Task: estimate the r2SCAN on HSE06 geometries result for the point defect Sr<sub>Al</sub> in AlN (charge 0, spin 1/2, about Cs symmetry, nucleus: Al with 4 N at 1.86 to 1.93 Å, 1.93 Å from the atom with the most spin) (remark: the isotropic part lacks core polarization).
Answer: a<sub>iso</sub>(²⁷Al) -18.9 MHz and ²⁷Al anisotropic hyperfine constant b (A∥ = a + 2b) 0.61 MHz

Q: What does r²SCAN give for Mo substituting for Si at the (131) twin boundary in C54 TiSi2 (most stable site, one solute atom per 0.73 nm², with a the shortest axis and c the longest)?
A: The closest Mo-Si separation at the solute atom is 2.41 angstrom, the closest Mo-Ti separation at the solute atom is 2.71 angstrom, the q<sub>Bader</sub> of the Mo solute is -0.02 e and the Voronoi atomic volume of segregated Mo is 14.8 Å3.

Task: estimate the r2SCAN+rVV10 result for ZrCl<sub>4</sub> on the fully Ge–H terminated Ge(110) surface (coverage 0.74 per nm², intact) (remark: not checked against measurements).
Answer: energy of adsorption, negative when adsorption is favorable -0.41 eV

Q: What does HSE06 give for Zr on Al's site next to Zr on Al's site in α-Al2O3 (R-3c) (in its lowest form at each charge) (remark: the supercell may bias an open shell's anisotropy; not checked against measurements)?
A: The ΔE<sub>f</sub> (q = -1, E<sub>F</sub> = E<sub>VBM</sub>) at a hydrostatic volume change ΔV/V<sub>0</sub> = -1.5% is 645 meV, the ΔE<sub>f</sub> (q = -1, E<sub>F</sub> = E<sub>VBM</sub>) at a hydrostatic volume change ΔV/V<sub>0</sub> = +1.5% is -626 meV, the change in defect formation energy at -2% biaxial strain in the (001) plane for charge state -1, with the Fermi level at the VBM is 1194 meV, the change in defect formation energy at +2% biaxial strain in the (001) plane for charge state -1, with the Fermi level at the VBM is -1378 meV, the change in defect formation energy at -1% strain under uniaxial stress along [100] for charge state -1, most favorable orientation, Fermi level at the VBM is 183 meV and the change in defect formation energy at +1% strain under uniaxial stress along [100] for charge state -1, most favorable orientation, Fermi level at the VBM is -293 meV.

Q: What does HSE06 give for the point defect Au<sub>Ca</sub> in CaF<sub>2</sub> (Fm-3m) (remark: spin-orbit coupling matters here, and is left out; less sure for a partly filled d or f shell; the host's gap may be too narrow)?
A: The (+/0) CTL above the VBM is 2.87 eV, the (+/0) CTL below the CBM is 6.57 eV, the (0/-) CTL above the VBM is 4.25 eV, the (0/-) CTL below the CBM is 5.19 eV, the (-/3-) CTL above the VBM is 7.15 eV and the (-/3-) CTL below the CBM is 2.30 eV.

Q: What does harmonic transition-state theory on RPBE//rev-vdW-DF2 give for the elementary step CHCC* → CCC* + H* at the Al/Ru-terminated (110) surface of RuAl?
A: The log₁₀ of the forward rate constant k<sub>f</sub> (s⁻¹) at 200 °C is 4.1, the log₁₀ of the forward rate constant k<sub>f</sub> (s⁻¹) at 300 °C is 5.8, the log₁₀ of the forward rate constant k<sub>f</sub> (s⁻¹) at 400 °C is 6.9 and the log₁₀(k_−1/s⁻¹), reverse step, per site with θ = 1 for each reacting adsorbate, T = 300 °C is 6.9.

Q: What does r2SCAN+rVV10 give for Si on Mo's site in free-standing monolayer MoSi2N4 (remark: such values missed their lab check)?
A: The (+/0) CTL above the VBM is -0.11 eV.

Task: estimate the HSE06 result for the point defect Re<sub>Zn</sub> in ZnO (in its lowest form at each charge) (remark: not checked against measurements).
Answer: ΔE<sub>f</sub> (q = +2, E<sub>F</sub> = E<sub>VBM</sub>) at a hydrostatic volume change ΔV/V<sub>0</sub> = -1.5% 163 meV, ΔE<sub>f</sub> (q = +2, E<sub>F</sub> = E<sub>VBM</sub>) at a hydrostatic volume change ΔV/V<sub>0</sub> = +1.5% -163 meV, change in defect formation energy at -2% biaxial strain in the (001) plane for charge state +2, with the Fermi level at the VBM 399 meV, change in defect formation energy at +2% biaxial strain in the (001) plane for charge state +2, with the Fermi level at the VBM -414 meV, change in defect formation energy at -1% strain under uniaxial stress along [100] for charge state +2, most favorable orientation, Fermi level at the VBM 42 meV and change in defect formation energy at +1% strain under uniaxial stress along [100] for charge state +2, most favorable orientation, Fermi level at the VBM -51 meV